First-principles data

The (10-10) surface of Ba3O21Ta2Ti6 (#193) was studied in DFT-r2SCAN, where its surface energy equals 0.75 J/m².
Within DFT-r2SCAN, the (1 1 -2) surface of CdHf2O5 (#9) is found to have a surface energy of 1.29 J/m².
Within r2SCAN+rVV10, the (1 2 1) surface of CrS3Th (#62) is found to have a surface energy of 0.97 J/m².
Within DFT-r2SCAN, the (1 0 7) surface of CuMn4 (#139) is found to have a surface energy of 1.82 J/m².